Simulation summary

* diamond cubic Si (space group Fd-3m), Se on Si's site, charge +1, spin 1/2, about Td symmetry, nucleus: Se with 4 Si at 2.51 to 2.54 Å, part of the defect, 2.51 Å from the atom with the most spin: HSE06 (remark: the isotropic part lacks core polarization; in a test radical the isotropic part was over 25% off the all-electron value) principal ⁷⁷Se hyperfine coupling constant (smallest in magnitude) 1806 MHz, principal value of A(⁷⁷Se) of intermediate magnitude 1806 MHz, principal ⁷⁷Se hyperfine coupling constant (largest in magnitude) 1806 MHz